Calculated properties

Calculations on orthorhombic Ca$_2$CdSb$_2$ [Cmc2$_1$] with WC yield a formation energy from the elements of -0.85 eV/atom. Calculations on Ti3Fe8Al [P3m1] with PBEsol yield a formation energy from the elements of -0.34 eV/atom. Calculations on LiMgIr8Zn2Ga4 [I4/mmm] with PBEsol yield a formation energy from the elements of -0.33 eV/atom. With mBEEF, we obtain for tetragonal Ba$_2$CdIn$_7$ [P$\bar{4}$m2] a formation energy from the elements of -0.50 eV/atom. With MACE-MPA-0 (machine-learned potential), we obtain for tetragonal MgNi$_8$ [I4/mmm] a formation energy from the elements of -0.02 eV/atom. Calculations on orthorhombic FeMnNi$_3$ [Cmcm] with PET-OMat-S (machine-learned potential) yield a formation energy from the elements of -0.04 eV/atom. Calculations on tetragonal Ca$_2$AgCuS$_2$F$_2$ [P$\bar{4}$m2] with rSCAN (remark: doubtful: it includes the strain energy of another functional's geometry) yield a formation energy from the elements of -2.22 eV/atom. Calculations on cubic NCl [F$\bar{4}$3m] with PET-OMat-S (machine-learned potential) (remark: doubtful: it includes the strain energy of another functional's geometry) yield a formation energy from the elements of 2.46 eV/atom. Calculations on tetragonal Mg$_2$ScAg [I4/mmm] with PBEsol yield a formation energy from the elements of -0.18 eV/atom. With rev-vdW-DF2, we obtain for tetragonal divanadium nitride (V$_2$N) [P4$_2$/mnm] a formation energy from the elements of -1.00 eV/atom. Experimentally, V2N (P-31m) has a formation enthalpy of -264.5 kJ/mol (298 K). Calculations on cubic RhCo$_3$N [Pm$\bar{3}$m] with HSE06 (remark: doubtful: it includes the strain energy of another functional's geometry) yield a formation energy from the elements of -0.07 eV/atom. Calculations on rhombohedral Y$_4$SeO$_2$ [R$\bar{3}$m] with r2SCAN yield a formation energy from the elements of -2.25 eV/atom. Calculations on TiW2CrN2 [P4mm] with MACE-MPA-0 (machine-learned potential) yield a formation energy from the elements of -0.68 eV/atom. Calculations on hexagonal ordered CsZnAs$_{0.5}$P$_{0.5}$ [P$\bar{6}$m2] with PBEsol yield a formation energy from the elements of -0.41 eV/atom. Calculations on triclinic ordered BaCu$_2$SnSe$_{0.5}$S$_{2.5}$Te [P1] with PBEsol yield a formation energy from the elements of -0.69 eV/atom. Calculations on triclinic C$_{11}$H$_{24}$Cl$_6$Tl$_2$Te$_2$ [P$\bar{1}$] with PET-MAD-S 1.6+D3(BJ) (machine-learned potential) yield a formation energy from the elements of -0.28 eV/atom. With OFR2, we obtain for Zr2Sn [I4/mmm] a formation energy from the elements of -0.52 eV/atom. Calculations on rhombohedral CrOsCo$_4$Al$_2$ [R$\bar{3}$m] with LDA (remark: doubtful: it includes the strain energy of another functional's geometry) yield a formation energy from the elements of -0.15 eV/atom. With PBEsol, we obtain for orthorhombic In$_4$SnSb$_2$Se [Ama2] a formation energy from the elements of -0.10 eV/atom. With HSE06, we obtain for HgZnTe2 [P3m1] a formation energy from the elements of -0.42 eV/atom. With PET-OMat-S+D3(BJ) (machine-learned potential), we obtain for monoclinic Bi$_4$Sb$_2$Te$_9$ [Cm] a formation energy from the elements of -0.19 eV/atom. Calculations on orthorhombic HfWTi$_2$Si$_4$ [Pmm2] with optB88-vdW (remark: doubtful: it includes the strain energy of another functional's geometry) yield a formation energy from the elements of -0.23 eV/atom. Calculations on trigonal Mn$_2$Co$_3$Ga [P$\bar{3}$m1] with r2SCAN (remark: doubtful: it includes the strain energy of another functional's geometry) yield a formation energy from the elements of -0.19 eV/atom. With LDA, we obtain for monoclinic ordered Na$_{0.5}$Li$_{0.5}$HS [Pm] (remark: doubtful: it includes the strain energy of another functional's geometry) a formation energy from the elements of -0.81 eV/atom. Calculations on orthorhombic ordered In$_{0.25}$Al$_{0.75}$P$_{0.75}$Sb$_{0.25}$ [Pmm2] with MS2 yield a formation energy from the elements of -0.44 eV/atom. Calculations on hexagonal Sc$_6$RuSe$_2$ [P$\bar{6}$2m] with SCAN (remark: doubtful: it includes the strain energy of another functional's geometry) yield a formation energy from the elements of -0.94 eV/atom. Calculations on CsCl-type ThBi with PET-MAD-S 1.6 (machine-learned potential) yield a formation energy from the elements of -0.72 eV/atom. With r2SCAN+SOC, we obtain for tetragonal Ba$_4$Zn$_6$TlGaSn$_8$ [I$\bar{4}$2m] (remark: doubtful: it includes the strain energy of another functional's geometry) a formation energy from the elements of -0.44 eV/atom. With SG4, we obtain for cubic VMo$_3$ [Fm$\bar{3}$m] a formation energy from the elements of -0.10 eV/atom. With WC, we obtain for rhombohedral AlAgF$_6$ [R$\bar{3}$] (remark: doubtful: a missing or small moment may come from starting with too little spin, or none) a formation energy from the elements of -2.12 eV/atom. With BEEF-vdW, we obtain for trigonal Co$_4$Pd$_3$Ni$_3$ [P3m1] (remark: doubtful: it includes the strain energy of another functional's geometry) a formation energy from the elements of 0.11 eV/atom. Calculations on orthorhombic ordered Cd$_{0.2}$Mg$_{0.8}$S$_{0.6}$Te$_{0.4}$ [Imm2] with WC yield a formation energy from the elements of -1.06 eV/atom.